At the harmonic transition-state theory on optB88-vdW//rev-vdW-DF2 level, CNH* → NH* + C* on Mo(110) (remark: the same calculation in rev-vdW-DF2 missed its lab check on barriers) shows a log10 of the forward rate coefficient in s⁻¹ at 200 °C of 3.4, a log10 of the forward rate coefficient in s⁻¹ at 300 °C of 5.1, a log10 of the forward rate coefficient in s⁻¹ at 400 °C of 6.3 and a base-10 logarithm of the per-site reverse rate constant in s⁻¹ at 300 °C and unit coverages of -4.6.